Simulation summary

## NaSrRu2O6 (space group Pmc21)
r²SCAN results
density of states within about 0.4 eV of the Fermi energy: 0.204 states/eV per atom
maximum site-projected spin moment: 1.452 Bohr magnetons

## Sc7Cl12 (space group R-3), Zr substituting for Sc (6-fold site), 1 in 14
HSE results
density of states within about 0.4 eV of the Fermi energy: 0.413 states/eV per atom

## PtSe2, aluminum substituting for platinum in a sheet, on 1 of 12 sublattice sites
PET-OMAD-S (machine-learned potential) results
substitution energy E_sub: -1.0 eV

## Sm2CrMoO8 (space group I-4m2)
PBEsol+SOC results
remark: doubtful: the cell and its end members may not have kept one structure
ΔH_mix relative to SmCrO4 (I41/amd) and SmMoO4 (I41/amd): -8.852 meV/atom

## CdHgZn2S4 (space group I-4)
Stillinger-Weber (force field) results
polycrystalline transverse sound velocity: 2.308 km/s
Debye characteristic temperature from elastic data: 273.8 K

## FeSi-type PdGa(001), d_slab = 9.8 Å
r2SCAN+D3(BJ)-ATM results
density of states within about 0.2 eV of the Fermi energy: 0.288 states/eV per atom

## Cs2NaFeBr6 (space group I4/mmm), barium substituting for cesium, on 1 of 6 sublattice sites
r2SCAN+rVV10 results
remark: not the ground state
substitution energy E_sub: -2.3 eV

## Hf2Ni3CuAl2(11-20) (space group P3m1), d_slab = 8.2 Å
DFT-LDA results
work function φ: 4.2 eV

## In4GaAsSb4 (space group Imm2), (100) surface, 9.0 Å film
PET-MAD-S 1.6 (machine-learned potential) results
surface energy: 0.5 J/m^2

## Au6Ag2Ge (space group Cmmm), (110) surface, 13.8 Å film
r²SCAN results
density of states within about 0.2 eV of the Fermi energy: 0.345 states/eV per atom

## ordered WSe1.75S0.25 (space group Cm)
HSE06+D3(BJ) results
remark: doubtful: it includes the strain energy of another functional's geometry
ΔH_mix relative to WSe2 (P63/mmc) and WS2 (P63/mmc): 2.594 meV/atom

## Pt3Ni4(11-20) (space group R3m), d_slab = 6.6 Å
WC results
remark: doubtful: it includes the strain energy of another functional's geometry
surface energy: 2.6 J/m^2